When the (010) surface of InSb2Se (P-1) (7.0 Å film) is calculated with DFT (r2SCAN), the E_vac − E_VBM is 4.85 eV.
We ran DFT (r2SCAN) on a substitutional zinc impurity at the silver site in Sc4Ag2CuAl (R-3m, No. 166) (1-in-8 replacement) and found that its electronic DOS in a window of about ±0.4 eV centered on the Fermi energy is 0.722 states/eV per atom.
We ran hybrid DFT (HSE06) on a (0001) slab of Rh (R-3m, No. 166) (film thickness 19.6 Å) and found that its work function Φ is 4.88 eV. When Rh (Fm-3m) is measured, the work function is 4.98 eV (thermionic emission).
When a neutral gold-on-vanadium antisite defect in V6AuSi (Pm-3, No. 200) (32-site supercell, all Δμ = 0 relative to the elemental phases) is calculated with r²SCAN+D3(BJ) (remark: doubtful: it includes the strain energy of another functional's geometry), the ΔEf is 0.71 eV.
When Hf4Co2CuRh (P4/mmm, No. 123) is calculated with DFT (r2SCAN), the spin polarisation near the Fermi level is 18.58 %, the maximum atom-resolved spin moment is 1.553 μ_B and the E_mix (ref. Hf2CoRh and Hf2CoCu, both P4/mmm) is -44.34 meV atom⁻¹.
We ran hybrid DFT (HSE06) on N substituting for O (next to 1 Ga and 2 Ta) in GaTaO4 (Cmmm) (1 in 16) and found that its unit-cell edge length a is 6.465 angstrom, its unit-cell parameter b is 6.692 angstrom, its lattice constant c is 3.037 angstrom, its mean dopant-site bond length (CN = 3) is 2.048 angstrom and its ΔV/V (per-atom volumes) is 0.590 %.
When a substitutional hafnium impurity at the tantalum site in TaCo2 (Fd-3m, No. 227) (1-in-8 replacement) is calculated with DFT (r2SCAN), the electronic DOS in a window of about ±0.4 eV centered on the Fermi energy is 0.990 states/eV per atom, the spin polarisation near the Fermi level is 2.93 % and the maximum atom-resolved spin moment is 1.490 μ_B.
We ran DFT-PBEsol on a substitutional cesium impurity at the barium site in Ba2Au3AgGa4 (C222, No. 21) (1-in-6 replacement) and found that its electronic DOS in a window of about ±0.4 eV centered on the Fermi energy is 0.531 states/eV per atom.
When a (10-10) slab of Ti2CoGa3 (P63/mmc, No. 194) (film thickness 4.3 Å) is calculated with DFT (r2SCAN), the E_surf is 1.61 J/m^2.
When Ge substituting for Al (2-fold site) in RhAl5 (I4/mcm) (1 in 20) is calculated with hybrid DFT (HSE06), the electronic DOS in a window of about ±0.4 eV centered on the Fermi energy is 0.213 states/eV per atom.
When Cs3Ag2Cl3Br2 (I4/mmm, No. 139) is calculated with hybrid DFT (HSE06), the calculated bandgap energy is 3.02 eV.
When a neutral zirconium monovacancy (next to 5 Ge, 5 Ti and 5 Zr) in ordered Zr2.5Ti2.5Ge3 (Amm2, No. 38) (32-site supercell, all Δμ = 0 relative to the elemental phases) is calculated with hybrid DFT (HSE06) (remark: doubtful: it includes the strain energy of another functional's geometry), the ΔEf is 3.78 eV.
We ran optB86b-vdW on a (001) slab of TaRh2 (I41/amd, No. 141) (film thickness 12.0 Å) (remark: doubtful: it includes the strain energy of another functional's geometry) and found that its E_surf is 2.97 J/m^2.
When InGa3P4 (Pm-3m) is calculated with optB88-vdW (remark: doubtful: the cell and its end members may not have kept one structure), the E_mix (ref. InP and GaP, both Fm-3m) is 35.10 meV atom⁻¹.
We ran PET-OMAD-S (machine-learned potential) on TiPSe (Immm, No. 71) and found that its bulk modulus B0 is 108 GPa.
When a (110) slab of Ni4CuAl5 (P4/mmm, No. 123) (film thickness 8.2 Å) is calculated with DFT (r2SCAN), the E_surf is 1.63 J/m^2.